First-principles data

1. Y<sub>3</sub>FeAlS<sub>7</sub> (space group P6<sub>3</sub>): r²SCAN volume 20.5 Å^3/atom
2. Gd<sub>5</sub>Ru<sub>2</sub>O<sub>12</sub> (space group C2/m): r²SCAN zz component of the Ru electric-field-gradient tensor in its principal axis system -2.01 ×10²¹ V/m², asymmetry parameter η of the Ru EFG tensor 0.70, Ru NQCC (absolute value) 22.3 MHz, highest nuclear quadrupole resonance frequency of ruthenium 6.21 MHz
3. EuMn(CO<sub>3</sub>)<sub>2</sub> (space group R-3): r²SCAN+U n-type DOS effective mass 1.5 m_0, CB effective density of states at 300 K 4.4e+19 cm^-3, spacing of the two lowest conduction bands in the spin channel of the CBM 0.12 eV, energy of the opposite-spin conduction band minimum above the CBM 0.03 eV, energy offset ΔE to the next same-spin valence band 0.00 eV
4. C<sub>13</sub>H<sub>14</sub>N<sub>2</sub> (space group P-1): HSE06 calculated minimum direct energy gap 3.88 eV, calculated band gap including spin-orbit coupling 3.88 eV
5. LaMn<sub>2</sub>AsN<sub>2</sub> (space group P2<sub>1</sub>/m): r²SCAN Mn NQCC (absolute value) 34.7 MHz, highest nuclear quadrupole resonance frequency of manganese 9.20 MHz, zz component of the As electric-field-gradient tensor in its principal axis system 4.79 ×10²¹ V/m², asymmetry parameter η of the As EFG tensor 0.57, As NQCC (absolute value) 36.0 MHz, highest nuclear quadrupole resonance frequency of arsenic 18.9 MHz
6. Ti<sub>3</sub>Te<sub>4</sub> (space group C2/m): HSE06 calculated E<sub>g</sub> 0.00 eV
7. Li<sub>2</sub>HfTiRh<sub>2</sub>Sn<sub>2</sub> (space group P-4m2): r²SCAN n-type DOS effective mass 2.0 m_0, CB effective density of states at 300 K 6.9e+19 cm^-3, energy offset of the second conduction band from the first 0.00 eV, m<sub>h</sub>* 0.95 m_0, valence-band density-of-states effective mass 5.7 m_0, hole effective density of states (Nv) at 300 K 3.4e+20 cm^-3
8. RhPd<sub>9</sub>Pt<sub>2</sub> (space group P4/mmm): r²SCAN volume 14.9 Å^3/atom
9. PuIn<sub>3</sub> (space group Pm-3m): r²SCAN mean Bader charge on plutonium atoms 1.03 e, mean Bader charge on indium atoms -0.34 e
10. RbBeCrS3 (space group Cmcm): r²SCAN Be NQCC (absolute value) 0.312 MHz, highest nuclear quadrupole resonance frequency of beryllium 0.164 MHz, zz component of the Cr electric-field-gradient tensor in its principal axis system 3.58 ×10²¹ V/m², asymmetry parameter η of the Cr EFG tensor 0.32, Cr NQCC (absolute value) 13.0 MHz, highest nuclear quadrupole resonance frequency of chromium 6.60 MHz
11. Ti<sub>3</sub>NbIn<sub>2</sub>N<sub>2</sub> (space group P3m1): r²SCAN E<sub>form</sub> -1.09 eV/atom
12. MgPdAgGe (space group F-43m): r²SCAN mean Bader charge on magnesium atoms 1.61 e, mean Bader charge on palladium atoms -0.95 e, mean Bader charge on silver atoms -0.47 e, mean Bader charge on germanium atoms -0.19 e
13. SrMnPuO<sub>6</sub> (space group P-31c): r²SCAN volume magnetization μ<sub>0M</sub> 0.45 T
14. C<sub>12</sub>H<sub>12</sub>Br<sub>2</sub>CdN<sub>4</sub>O<sub>6</sub> (space group Fdd2): r²SCAN+rVV10 n-type DOS effective mass 10 m_0, CB effective density of states at 300 K 8.1e+20 cm^-3, energy offset of the second conduction band from the first 0.00 eV, m<sub>h</sub>* 1.4 m_0, valence-band density-of-states effective mass 3.8 m_0, hole effective density of states (Nv) at 300 K 1.8e+20 cm^-3
15. KV3F9 (space group Amm2): r²SCAN+U nearest-neighbour V–F distance 1.95 Å, nearest-neighbour K–F distance 2.76 Å
16. Ag3NiSb3S8 (space group R-3m): HSE06 calculated E<sub>g</sub> 0.00 eV